Task: estimate the HSE06 result for Au1 O2 Po1 Rb5 (#123).
Answer: calculated smallest direct band-gap energy E_g,dir 2.37 eV, calculated band gap with SOC 1.88 eV and calculated direct band gap with SOC 2.01 eV

Task: estimate the r2SCAN+rVV10 result for sodium ruthenium bromide (Na₂RuBr₆) (#14).
Answer: paramagnetic Curie temperature θ_p 7.3 K